Calculated properties

[r2SCAN+rVV10] K2Tl2Al3F13 (P21/m): atomic volume = 14.7 Å³ per atom
[r²SCAN] Gd2Yb5O8 (Cmmm): atomic volume = 14.8 Å³ per atom